First-principles data

1. V2CrB6 in No. 191: DFT (LDA) (remark: doubtful) ΔHf -0.66 eV atom⁻¹
2. Pd3SeS3Te2 in No. 156: r²SCAN+D3(BJ) ΔHf -0.29 eV atom⁻¹
3. Ti4CdAu in No. 59: DFT (LDA) (remark: doubtful: it includes the strain energy of another functional's geometry) ΔHf -0.22 eV atom⁻¹
4. Pt5Ru in No. 65: PET-OMat-S (machine-learned potential) ΔHf 0.02 eV atom⁻¹